Calculations on $\mathrm{V_{Hf}}^{0}$ in orthorhombic HfLiKN$_2$ in Pmm2, orthorhombic (30 atoms per supercell, pure elements as reference) with DFT-PBEsol (remark: doubtful: it includes the strain energy of another functional's geometry) yield a ΔE$_f$ of 10.60 eV.

With MACE-MPA-0 (machine-learned potential), we obtain for $\mathrm{V_{Sb}}^{0}$ (site 2 of 2) in trigonal In$_2$PSb in P3m1, trigonal (32 atoms per supercell, pure elements as reference) a ΔE$_f$ of 0.98 eV.

Calculations on $\mathrm{V_{Nb}}^{0}$ in hexagonal NbTaS$_2$Te$_2$ in P$\bar{6}$m2, hexagonal (24 atoms per supercell, pure elements as reference) with PBE+D3(BJ) yield a ΔE$_f$ of 2.00 eV.

With DFT-PBE, we obtain for $\mathrm{V_{Ba}}^{0}$ in monoclinic barium disulfide in C2/c, monoclinic (24-atom supercell, S-rich conditions) a ΔE$_f$ of 1.91 eV.

With PW91, we obtain for $\mathrm{V_{Ti}}^{0}$ (site 2 of 2) in monoclinic Ti$_4$Si$_3$Ge in P2/m, monoclinic (32 atoms per supercell, pure elements as reference) (remark: doubtful: it includes the strain energy of another functional's geometry) a ΔE$_f$ of 1.46 eV.

With DFT (r2SCAN), we obtain for $\mathrm{V_{N}}^{0}$ in wurtzite indium nitride in P6$_3$mc, hexagonal (36-atom supercell, In-rich conditions) a ΔE$_f$ of 1.63 eV.

With MACE-MPA-0 (machine-learned potential), we obtain for a neutral Mn-on-Si antisite in CaMnSi in P4/nmm (24-atom cell, from the pure elements) (remark: doubtful: it relaxed to a cell whose proportions differ from the given one's by over 8%) a ΔE$_f$ of 2.32 eV.

With DFT-PBE, we obtain for a neutral Ga vacancy in Hf5Ga3 in P63/mcm (32-atom cell, Ga-rich) a ΔE$_f$ of 3.20 eV.